Task: estimate the DFT-r2SCAN result for Sc4AlN5 [P3m1].
Answer: total magnetic moment per atom 0.00 μB/atom

Q: What does DFT-r2SCAN give for antiperovskite Co3CuN?
A: The maximum on-site magnetic moment is 1.57 μ_B, the magnetic polarization J is 1.11 T, the abs((N_↑ − N_↓)/(N_↑ + N_↓)) at EF is 50 % and the energy advantage of parallel spin alignment over the best alternative arrangement is 78 meV per magnetic atom.

Q: What does r2SCAN+U+rVV10 give for monoclinic Ni2PdSnO5 (nickel palladium tin oxide) [Pm]?
A: The formation energy from the elements is -1.26 eV per atom.

Q: What does PBEsol+DMFT at 600 K, paramagnetic give for V7CrGa4N4 [C2/m]?
A: The DFT+DMFT mass enhancement factor is 1.76, the Sommerfeld coefficient γ per formula unit from DMFT is 62.5 mJ/(mol K²), the DMFT instantaneous local magnetic moment is 2.56 μ_B, the long-lived local magnetic moment (DMFT) is 1.68 μ_B and the PM-state E_gap (DMFT) is 0.0 eV.

Task: estimate the DFT-PBEsol result for cubic PdBe2 intermetallic [Fd-3m].
Answer: density ρ 6.99 g/cm^3, ΔE vs. competing phases 54 meV atom⁻¹ and density of states at the Fermi level 0.47 per eV per atom

Task: estimate the r2SCAN+U result for monoclinic Li2FeP4O12 [Pc] (remark: the magnetic order is undecided).
Answer: total magnetic moment per atom 0.00 μB/atom

Task: estimate the DFT-r2SCAN result for trigonal Sr6Ge (strontium germanide) [P-31m].
Answer: atomic volume 52.3 Å³/atom

Task: estimate the r2SCAN+rVV10 result for monoclinic Cr4Sb2P3 [Pm].
Answer: density ρ 5.90 g/cm^3, ΔE vs. competing phases 60 meV atom⁻¹, cohesive energy (E_coh) 3.83 eV per atom and density of states at the Fermi level 0.24 per eV per atom

Q: What does DFT-r2SCAN give for the (0001) surface plane of rhombohedral MgScAlHfO6 [R3]?
A: The surface formation energy is 1.52 J m⁻².

Q: What does r2SCAN+U give for orthorhombic ZnMnGeO4 [Pnma]?
A: The formation energy from the elements is -1.90 eV per atom.

Task: estimate the r2SCAN+rVV10 result for trigonal TiSbTe4 [P-3].
Answer: density ρ 6.02 g/cm^3, ΔE vs. competing phases 26 meV atom⁻¹, cohesive energy (E_coh) 3.40 eV per atom and density of states at the Fermi level 0.22 per eV per atom

Q: What does r2SCAN+rVV10 give for monoclinic SbAs3 [C2/m]?
A: The total magnetic moment per atom is 0.00 μB/atom.

Q: What does DFT-r2SCAN give for orthorhombic BaLa5Ga3 intermetallic [Pnma]?
A: The atomic volume is 33.3 Å³/atom.

Q: What does r2SCAN+rVV10 give for monoclinic Cd4AlPTe4 [P21]?
A: The theoretical band gap is 1.18 eV.

Q: What does DFT-r2SCAN give for ReB2-type MnB2 [P63/mmc]?
A: The total magnetic moment per atom is 0.00 μB/atom.
As measured, MnB2 (AlB2 type, P6/mmm) has a saturation moment per atom of 0.0633 μB.

Q: What does DFT-r2SCAN give for monoclinic Li2Cu2O3 (lithium copper oxide) [P2/m]?
A: The formation energy from the elements is -1.29 eV per atom.